With HSE06, we obtain for an interstitial carbon atom in monoclinic HfO2 (total spin moment of 1 μB in the +3 charge state and 0 μB in the +2 charge state, with a metastable structure in the +2 charge state) (remark: one charge is never the lowest (negative U); the host also self-traps holes; such barriers missed their lab check, and real ones can be far lower) a classical barrier to hole trapping by the defect in charge state +2, from configuration-coordinate curves of 0.04 eV and a Marcus barrier for hole capture in charge state +2 of 0.04 eV.